First-principles data

compound	case	functional	remark	log10 of the rate constant of crossing the barrier in s⁻¹ (from the adsorbed state, 400 °C)
a-InGaZnO$_4$ with 6.9 OH/nm²	reaction O-SnMe(NMe2)2* + H2O → O-SnMe(NMe2)(OH)* + HNMe2 (co-reactant's ligand exchange; following O-H* + SnMe(NMe2)3 → O-SnMe(NMe2)2* + HNMe2; the grafted Sn is bonded to two O of the surface), lateral cell area of 1.16 nm²	transition-state theory on RPBE//r2SCAN+rVV10	r2SCAN+rVV10 missed its lab check on barriers; a higher saddle may lie on the way; one patch of a glass that a learned potential made	9.4